Calculated properties

AgCu3In4Te8(102) surface (space group #1), Te-terminated, with Cu2In2Te2 beneath, from the bulk band edges by HSE06 → EA 4.23 eV
yttrium fluoride(10-10) surface (space group #165), F-terminated, with YF, F and F beneath, from the bulk band edges by HSE06 → EA -0.55 eV
Ca4AsNSe (space group I4mm), (110) surface, ending in half a plane of Ca over Ca2AsNSe, from the bulk band edges by HSE06 → EA 0.67 eV
β-manganese pyrovanadate(110) surface (space group #12), O-terminated, with O and Mn beneath, from the bulk band edges by r²SCAN+U → EA 4.86 eV; vs experimental value: Mn2V2O7 (phase not stated): electron affinity 3.9 eV (intrinsically n-doped film, UPS and optical gap)